zinc-blende CdS [F-43m], Mg on Cd's site | DD-RSH-CAM | nearest-neighbour Mg–S distance, charge state +2 2.37 Å | off-center distance of the Mg dopant, charge state +2 0.52 Å